First-principles data

Within r2SCAN+rVV10, Ba₃Mn₂S₆ in I4/mmm, #139 (at 300 K) is found to have a frequency at 50% cumulative lattice thermal conductivity of 52 cm-1 and a frequency at 90% cumulative lattice thermal conductivity of 201 cm-1.
Within DFT (r2SCAN), Na₂S₅ in Pnma, #62 (at 300 K) is found to have a frequency at 50% cumulative lattice thermal conductivity of 40 cm-1 and a frequency at 90% cumulative lattice thermal conductivity of 88 cm-1.
Within r2SCAN+U, NiAs₂O₆ in P-31m, #162 (at 300 K) is found to have a frequency at 50% cumulative lattice thermal conductivity of 104 cm-1 and a frequency at 90% cumulative lattice thermal conductivity of 269 cm-1.
TlDyS2 in R-3m (at 300 K) was studied in r2SCAN+rVV10, where its frequency at 50% cumulative lattice thermal conductivity equals 62 cm-1 and its frequency at 90% cumulative lattice thermal conductivity equals 129 cm-1.
CdCl2-type CoCl₂ in R-3m, #166 (at 600 K) was studied in r2SCAN+U+rVV10, where its frequency at 50% cumulative lattice thermal conductivity equals 63 cm-1 and its frequency at 90% cumulative lattice thermal conductivity equals 139 cm-1.
Within r2SCAN+U, MgFeTi₄O₁₀ in Amm2, #38 (at 600 K) is found to have a frequency at 50% cumulative lattice thermal conductivity of 73 cm-1 and a frequency at 90% cumulative lattice thermal conductivity of 310 cm-1.
Within r2SCAN+rVV10, MnInGaS4 in R3m (at 300 K) is found to have a frequency at 50% cumulative lattice thermal conductivity of 52 cm-1 and a frequency at 90% cumulative lattice thermal conductivity of 110 cm-1.
Within DFT (r2SCAN), HfFeRuGe in F-43m, #216 (at 300 K) is found to have a frequency at 50% cumulative lattice thermal conductivity of 90 cm-1 and a frequency at 90% cumulative lattice thermal conductivity of 199 cm-1.
AgPtF₆ in P-1, #2 (at 300 K) was studied in DFT (r2SCAN), where its frequency at 50% cumulative lattice thermal conductivity equals 38 cm-1 and its frequency at 90% cumulative lattice thermal conductivity equals 94 cm-1.
CdZn₂Se₃ in Cc, #9 (at 300 K) was studied in r2SCAN+rVV10, where its frequency at 50% cumulative lattice thermal conductivity equals 31 cm-1 and its frequency at 90% cumulative lattice thermal conductivity equals 90 cm-1.
Within DFT (r2SCAN), SrSb₂O₆ in P6₃/mcm, #193 (at 600 K) is found to have a frequency at 50% cumulative lattice thermal conductivity of 68 cm-1 and a frequency at 90% cumulative lattice thermal conductivity of 279 cm-1.
In₇GaP₈ in F-43m, #216 (at 300 K) was studied in r2SCAN+rVV10, where its frequency at 50% cumulative lattice thermal conductivity equals 51 cm-1 and its frequency at 90% cumulative lattice thermal conductivity equals 85 cm-1.
B2 RuAl (at 300 K) was studied in DFT (r2SCAN), where its frequency at 50% cumulative lattice thermal conductivity equals 91 cm-1 and its frequency at 90% cumulative lattice thermal conductivity equals 139 cm-1.
Within r2SCAN+U, SrNi2TeO6 in R3 (at 600 K) is found to have a frequency at 50% cumulative lattice thermal conductivity of 57 cm-1 and a frequency at 90% cumulative lattice thermal conductivity of 140 cm-1.
RbSm2CuS4 in Cmcm (at 600 K) was studied in DFT (r2SCAN), where its frequency at 50% cumulative lattice thermal conductivity equals 41 cm-1 and its frequency at 90% cumulative lattice thermal conductivity equals 92 cm-1.
Within r2SCAN+U, angelellite (Fe₄O₃(AsO₄)₂) (at 300 K) is found to have a frequency at 50% cumulative lattice thermal conductivity of 67 cm-1 and a frequency at 90% cumulative lattice thermal conductivity of 170 cm-1.
Within DFT (r2SCAN), CaLaMgAl2Si3O12(OH) in P21/m (at 300 K) is found to have a frequency at 50% cumulative lattice thermal conductivity of 74 cm-1 and a frequency at 90% cumulative lattice thermal conductivity of 363 cm-1.
Mn₂ScInO₆ in R3, #146 (at 600 K) was studied in r2SCAN+U, where its frequency at 50% cumulative lattice thermal conductivity equals 70 cm-1 and its frequency at 90% cumulative lattice thermal conductivity equals 184 cm-1.
Within r2SCAN+rVV10, β-BeI₂ (at 600 K) is found to have a frequency at 50% cumulative lattice thermal conductivity of 20 cm-1 and a frequency at 90% cumulative lattice thermal conductivity of 81 cm-1.
Within r2SCAN+rVV10, IrTe₆Br₃ in R-3c, #167 (at 300 K) is found to have a frequency at 50% cumulative lattice thermal conductivity of 31 cm-1 and a frequency at 90% cumulative lattice thermal conductivity of 98 cm-1.
Within DFT (r2SCAN), MgGaF₅ in P2₁2₁2₁, #19 (at 600 K) is found to have a frequency at 50% cumulative lattice thermal conductivity of 63 cm-1 and a frequency at 90% cumulative lattice thermal conductivity of 153 cm-1.
Sr₃ScRhO₆ in R-3c, #167 (at 300 K) was studied in DFT (r2SCAN), where its frequency at 50% cumulative lattice thermal conductivity equals 86 cm-1 and its frequency at 90% cumulative lattice thermal conductivity equals 248 cm-1.
SrB₂S₄ in P2₁/c, #14 (at 300 K) was studied in DFT (r2SCAN), where its frequency at 50% cumulative lattice thermal conductivity equals 46 cm-1 and its frequency at 90% cumulative lattice thermal conductivity equals 300 cm-1.
double perovskite Y₂NiMnO₆ (at 300 K) was studied in r2SCAN+U, where its frequency at 50% cumulative lattice thermal conductivity equals 71 cm-1 and its frequency at 90% cumulative lattice thermal conductivity equals 209 cm-1.
Li₄TaN₃ in Ibca, #73 (at 300 K) was studied in DFT (r2SCAN), where its frequency at 50% cumulative lattice thermal conductivity equals 60 cm-1 and its frequency at 90% cumulative lattice thermal conductivity equals 251 cm-1.
Within DFT (r2SCAN), SrGeN₂ in C2/c, #15 (at 600 K) is found to have a frequency at 50% cumulative lattice thermal conductivity of 79 cm-1 and a frequency at 90% cumulative lattice thermal conductivity of 295 cm-1.
SrAcAl3O7 in Cmm2 (at 600 K) was studied in DFT (r2SCAN), where its frequency at 50% cumulative lattice thermal conductivity equals 56 cm-1 and its frequency at 90% cumulative lattice thermal conductivity equals 388 cm-1.
Within r2SCAN+U, BaNiAtO₆ in C2, #5 (at 600 K) is found to have a frequency at 50% cumulative lattice thermal conductivity of 55 cm-1 and a frequency at 90% cumulative lattice thermal conductivity of 147 cm-1.
Within r2SCAN+U, MgGaMoO₄ in Imma, #74 (at 600 K) is found to have a frequency at 50% cumulative lattice thermal conductivity of 81 cm-1 and a frequency at 90% cumulative lattice thermal conductivity of 179 cm-1.
Within r2SCAN+rVV10, In₄SnSe₈ in R3m, #160 (at 600 K) is found to have a frequency at 50% cumulative lattice thermal conductivity of 22 cm-1 and a frequency at 90% cumulative lattice thermal conductivity of 67 cm-1.
Within r2SCAN+rVV10, BiSbTe₃ in P2₁/m, #11 (at 300 K) is found to have a frequency at 50% cumulative lattice thermal conductivity of 19 cm-1 and a frequency at 90% cumulative lattice thermal conductivity of 85 cm-1.
Within r2SCAN+rVV10, rock-salt CaSe (at 300 K) is found to have a frequency at 50% cumulative lattice thermal conductivity of 87 cm-1 and a frequency at 90% cumulative lattice thermal conductivity of 137 cm-1.